Q: What does DFT (PBEsol) give for BaSrMg in Imma?
A: The compression modulus is 14 GPa.

Q: What does r2SCAN meta-GGA give for Hf3TaC4 in Pmmm?
A: The compression modulus is 276 GPa.

Task: estimate the DFT (PBEsol) result for Mg2HgCd3S3Te3 in P31m.
Answer: compression modulus 47 GPa

Q: What does WC give for RbLi2P in R-3m?
A: The compression modulus is 23 GPa.

Q: What does DFT (PBEsol) give for Cd2Si2PSb2As in C2?
A: The compression modulus is 60 GPa.

Task: estimate the DFT (PBEsol) result for SrSn2Bi in P4/mmm.
Answer: compression modulus 46 GPa

Task: estimate the HSE06 hybrid DFT result for MoAl4 in R-3m.
Answer: compression modulus 118 GPa

Task: estimate the PET-OMAD-S (machine-learned potential) result for AlP in Cmc2_1.
Answer: compression modulus 82 GPa
As measured, AlP (F-43m) has a bulk modulus of 95 GPa.